Calculated properties

DFT (r2SCAN) predicts that GeMg$_6$O$_8$ [Fm-3m, #225] (calculated at 300 K) has a lattice component of thermal conductivity (κ$_l$) of 15 W/m-K, a monoisotopic lattice thermal conductivity of 15 W/m-K, a κ$_{ph}$ with boundary scattering for 100 nm grains of 9.0 W/m-K, a thermal diffusivity due to phonons of 4.9 mm²/s, a constant-volume volumetric heat capacity ρc_v of 3.06 MJ/(m³ K) and an anharmonic phonon line width in % of frequency (heat-capacity-weighted average) of 1.1.